HSE06+D3 run on C5FeO5 in C2/c, No. 15, under biaxial strain of +1.2% in the (100) plane (remark: doubtful) finished: mh* (harmonic average over directions) = 6.859 m_e
TASK run on ZnTe (zinc telluride) in P6422, No. 181, under biaxial strain of -2% in the (10-10) plane finished: mh* (harmonic average over directions) = 0.250 m_e; vs experimental value: unstrained ZnTe (F-43m): hole mass = 0.65 m_e (298 K)
DFT-LDA run on SnSc2MgO6 in R3, No. 146 (remark: doubtful) finished: mh* (harmonic average over directions) = 4.680 m_e
WC run on CuRbC2 in P42/mmc, No. 131 (remark: doubtful) finished: mh* (harmonic average over directions) = 1.199 m_e
DFT (PBEsol) run on cubic TaBiBa2O6 finished: mh* (harmonic average over directions) = 0.354 m_e
DFT (PBEsol) run on NaSbO3 (sodium antimonate) in Cmcm, No. 63, under uniaxial strain of +2% in the [010] direction, other dimensions fixed (remark: doubtful) finished: mh* (harmonic average over directions) = 1.481 m_e
r2SCAN meta-GGA run on WCa2SeO8 in P2/c, No. 13, uniaxial strain ∥ [100]: +0.75% finished: mh* (harmonic average over directions) = 2.351 m_e, strain-induced change in total energy = 0.177 meV per atom, uniaxial tensile stress (negative in compression) = 0.778 GPa
rev-vdW-DF2 run on As2SeS2O2 in C2/c, No. 15 finished: mh* (harmonic average over directions) = 0.393 m_e
r2SCAN+D3(BJ) run on Al4Ga4Se7S in P3m1, No. 156 finished: mh* (harmonic average over directions) = 0.528 m_e
HSE06 hybrid DFT run on Ba2Sr4N3H3 in C2/m, +1.5% biaxial strain in the (010) plane, other dimensions held (remark: doubtful) finished: mh* (harmonic average over directions) = 1.842 m_e
DFT (PBEsol) run on ordered Ga0.2Al0.8As in I-4m2, No. 119, under uniaxial strain of +2% in the [110] direction, other dimensions fixed finished: mh* (harmonic average over directions) = 0.197 m_e, strain-induced change in total energy = 2.973 meV per atom, uniaxial tensile stress (negative in compression) = 2.126 GPa
r2SCAN meta-GGA run on Zn6MgS6Se in R3m, No. 160, under biaxial strain of -1% in the (0001) plane finished: mh* (harmonic average over directions) = 0.463 m_e, strain-induced change in total energy = 2.045 meV per atom, average of the two in-plane principal stresses (tension taken as positive) = -1.531 GPa